Simulation summary

formula  symmetry  system  functional  remark  result  expt.
titanium digermanide  P6_222, No. 180  -  r2SCAN  -  net magnetic moment 0.00 μB/atom  -
Sc2WO6  P21/c  -  r2SCANh  -  calculated band gap 4.28 eV  -
Nb2Ni4O9  P3c1, No. 158  -  r2SCAN+U  -  formation energy -2.04 eV/atom  -
K2BaCu2O3  Amm2  -  r2SCAN+U  -  calculated least direct gap 2.30 eV  -
ZnNi2Mn3 (11-2) surface  C2/m, No. 12  -  r2SCAN  -  surface energy 1.77 J/m2  -
silicon(IV) oxide  C2/m, No. 12  -  r2SCAN+U+rVV10  -  formation energy -3.05 eV/atom  SiO2 (α-quartz): formation enthalpy -910.7 kJ/mol (298 K, assessed for consistency with phase equilibria)
ZnGeTeO6  P4_2nm, No. 102  -  r2SCAN  -  electronic permittivity by r2SCAN 4.29  -
Al4Si3O12  Pnma  -  r2SCAN  -  density 3.39 g/cm³; energy above competing phases 139 meV/atom; cohesive energy 6.33 eV/atom  -
CaSbS2F  Pca2_1, No. 29  -  an optimally tuned hybrid (PBE-based)  -  tuned share of exact exchange at short range 34.7 %; spread of the Wannier function that it's tuned on 2.07 Å²  -
Mg2VO3  P-3m1  (10-13) surface  r2SCAN  may be polar  surface energy 1.55 J/m2  -
YCa2SiO  Pnma, No. 62  -  r2SCAN  -  density 3.46 g/cm³; energy above competing phases 155 meV/atom; cohesive energy 4.68 eV/atom; states at Fermi level 0.64 per eV per atom  -
Pd2NiO3  Cccm, No. 66  -  r2SCAN+U  -  calculated band gap 1.00 eV  -
V7InO18  P-1, No. 2  -  r2SCAN+U  -  density 3.04 g/cm³; energy above competing phases 3 meV/atom  -
PaCe3Ba3KAs8  R-3m, No. 166  temperature: 600, bands: hse06, carriers: holes, doping: 19  r2SCAN's bands fitted to HSE06's (with spin-orbit coupling)  -  band gap of the bands used, in HSE06 with spin-orbit coupling 1.09 eV  -
HfTi2Nb6Mo  R-3m  -  r2SCAN  -  calculated band gap 0.00 eV  -
Sc4TiGe2Nb2N10  P-3m1, No. 164  -  r2SCAN  -  calculated band gap 0.00 eV  -
Mo4Ta2C3N3  Pmm2, No. 25  spin-orbit: if heavy  the Boltzmann equation for a metal (on r2SCAN's electron-phonon coupling, with PBEsol's spin-orbit correction)  -  phonon-limited resistivity at 300 K in r2SCAN, with any correction for spin-orbit coupling 13.67 μΩ cm; phonon-limited resistivity at 300 K along the best direction in r2SCAN, with any correction for spin-orbit coupling 8.97 μΩ cm; ratio of the highest to the lowest resistivity by direction in r2SCAN, with any correction for spin-orbit coupling 6.21; mean free path of electrons at 300 K in r2SCAN, with any correction for spin-orbit coupling 25.9 nm; Drude lifetime of the electrons at 300 K in r2SCAN, with any correction for spin-orbit coupling 46.4 fs; resistivity at 300 K of a square wire 8 nm wide in r2SCAN, with any correction for spin-orbit coupling 16.3 μΩ cm  -
Zn3CdMg2Sr3Sb6  P2/m, No. 10  -  r2SCAN with the gap of HSE06, with independent particles  -  film's extinction coefficient k at 365 nm 2.56; film's refractive index n at 365 nm 3.87  -
Ba3Ir  Cmcm  -  optB86b-vdW  -  net magnetic moment 0.00 μB/atom  -
Cu3OF4  C2/c  -  HSE06  -  largest atomic moment 0.82 μB; magnetisation 0.00 T; lead of parallel spins over the best other order -21 meV per magnetic atom  -
Al9Ni6MgTb2  P6/mmm, No. 191  -  r2SCAN  -  formation energy -0.65 eV/atom  -
W3V  Pm-3n, No. 223  -  r2SCAN  -  bulk modulus 285 GPa  -
SnSrS3  Pnma, No. 62  -  HSE06+D3  -  calculated least direct gap 1.94 eV; calculated band gap with spin-orbit coupling 1.63 eV; density 4.64 g/cm³; energy above competing phases -32 meV/atom  -
Mn4RbO8  C2/m, No. 12  -  r2SCAN  -  formation energy -2.07 eV/atom  -
Au2Cd2O7  Fd-3m, No. 227  -  HSE06  -  volume 12.0 Å³/atom  -
rhombohedral cesium trichlorogermanate  R3m, No. 160  carriers: holes  HSE06 with spin-orbit coupling where it matters, at 300 K  -  density-of-states mass of the holes in HSE06 0.24 mₑ  -
CrFeO3  R3c, No. 161  temperature: 300  Boltzmann equation in r2SCAN+U  without scattering by spins  mean lattice thermal conductivity in r2SCAN+U at 300 K 22.0 W/(m K); lattice thermal conductivity in its worst direction at 300 K by the Boltzmann equation in r2SCAN+U 21.25 W/(m K); ratio of the best direction's lattice thermal conductivity to the worst's at 300 K by the Boltzmann equation in r2SCAN+U 1.11  -
vanadium difluoride  Pa-3, No. 205  -  r2SCAN  -  largest atomic moment 2.28 μB; magnetisation 0.00 T; lead of parallel spins over the best other order -1 meV per magnetic atom  -
Pr2Pt2O7  Fd-3m  -  HSE06  4f levels left out  calculated least direct gap 3.06 eV  -
CuRbCs2SiTe4  Cm, No. 8  -  r2SCAN  -  volume 41.8 Å³/atom  -
YLa2Po3  P-3m1, No. 164  -  r2SCAN  -  density 7.86 g/cm³; energy above competing phases 23 meV/atom; cohesive energy 4.45 eV/atom; states at Fermi level 0.74 per eV per atom  -
BaFeN3  Cmcm  -  PBEsol  -  formation energy -0.46 eV/atom  -